DFT results

| compound | case | method | remark | BE(Ru 3d5/2) relative to the Fermi edge with single-line experimental calibration [eV] | Ru 3d5/2 BE shift from the substrate signal [eV] | initial-state term of ΔE_B(Ru 3d5/2) relative to the substrate line [eV] | core-hole screening contribution to the Ru 3d5/2 BE shift relative to the substrate signal [eV] |
|---|---|---|---|---|---|---|---|
| bare Ru(0001) slab | surface Ru atom (bonded to 9 Ru, and to C and Co of the adsorbate; level with the adsorbate-free surface's top heavy atom) beside intact adsorbed Co(CO)3(NO), coverage 0.99 per nm² | r2SCAN ΔSCF on r2SCAN+rVV10 geometries | its lab check passed, but had no case like this; partly dissociated, with a bond stretched by over 18% | 279.69 | -0.30 | -0.32 | 0.02 |